DFT results

Rb$_2$VF$_2$Cl$_4$ (110) surface (space group C2/m), d$_{slab}$ = 16.8 Å; HSE06; EA: 4.47 eV